an O vacancy with added 2 F near the interface of amorphous La2O3 on amorphous HfO2 (0.5 Å into the amorphous HfO2 from interface 1) was studied in r2SCAN meta-GGA (remark: one site in one model; a lower structure may be missing; includes a wider rearrangement of the stack; its depth differs with its charge; not checked against measurements), where its binding energy (positive if bound) relative to 2 separate atoms of interstitial F 5.8 Å into the amorphous HfO2 (Fermi level at the VBM of amorphous La2O3) equals 4.83 eV.